tetragonal Pt2Co3Ni3 intermetallic (space group P4mm, No. 99) by EAM (force field) (remark: without LO-TO splitting) → highest zone-center phonon 283 cm-1